Simulation summary

crystal, symmetry, system, functional, computed maximum gap around the Fermi energy [eV], computed HOMO-LUMO energy gap ΔE_HL [eV]
ordered Mg0.5Cd0.5SiP2, "I-4, tetragonal", "substitutional Hg on the Cd site, 1/4 substitution", evGW0@r2SCAN, 1.998, 1.998